Calculations on an adlayer of acac on Ru(0001) (1.59 nm² cell, acac: acetylacetonate) with r2SCAN+rVV10//rev-vdW-DF2 (remark: not checked against measurements) yield an adlayer energy of formation normalized per adsorbate, 0.6 adsorbates per nm², reference gases CH4, H2O and H2 of 3.92 eV, an adlayer energy of formation normalized per adsorbate, 1.3 adsorbates per nm², reference gases CH4, H2O and H2 of 3.94 eV, an adlayer energy of formation normalized per adsorbate, 1.9 adsorbates per nm², reference gases CH4, H2O and H2 of 3.98 eV, an adlayer energy of formation normalized per adsorbate, 2.5 adsorbates per nm², reference gases CH4, H2O and H2 of 4.17 eV, an adlayer energy of formation normalized per adsorbate, 3.1 adsorbates per nm², reference gases CH4, H2O and H2 of 4.36 eV and an adlayer energy of formation normalized per adsorbate, 3.8 adsorbates per nm², reference gases CH4, H2O and H2 of 4.67 eV.
Calculations on the reaction HfCp(NMe2)3 → Hf(C5H5)(NMe2)2* + NMe2* (opening one of the surface's Si-O bonds; HfCp(NMe2)3 = (cyclopentadienyl)tris(dimethylamido)hafnium) on dehydrated surface of amorphous SiO2 bearing strained, exposed Si centers and 1.4 free OH groups per square nanometer (1.45 nm² cell) with HSE06-D3(BJ)//r2SCAN+rVV10 (remark: r2SCAN+rVV10 missed its lab check on barriers; a lower path may exist; an unconfirmed saddle; one patch of a glass that a learned potential made; the slab has a lower form) yield a transition-state energy relative to the separated reactants of -2.37 eV.
With RPBE//r2SCAN+rVV10, we obtain for the etch step *MoF4 + *F → MoF5(g) (the Mo is an adatom, and takes F from the terrace) on Mo(110) at a terrace loading of 8.0 F/nm² (1.12 nm² cell) (remark: not checked against measurements; a higher saddle may lie on the way; the product is barely a minimum) a reverse activation barrier relative to the adsorbed products of -0.03 eV.
With DFT-HSE06, we obtain for a substitutional chlorine impurity (Cl_O) in amorphous InGaZnO4 (at an O site originally bonded to Ga at 1.82 Å, In at 2.10 Å, In at 2.11 Å) (remark: a learned potential made the glass; not checked against measurements; one site in one model) a (+/-) level's depth below the conduction band minimum of -0.77 eV.